{"formula": "Gd2Te4SO14", "sg": "P-1", "xc": "r²SCAN", "Pugh's ductility index (B/G)": 1.97, "P-wave velocity V_P [km s⁻¹]": 3.80, "shear wave velocity [km s⁻¹]": 2.09, "average speed of sound [km s⁻¹]": 2.33, "Θ_D [K]": 283, "minimum lattice contribution to the thermal conductivity [W/mK]": 0.74}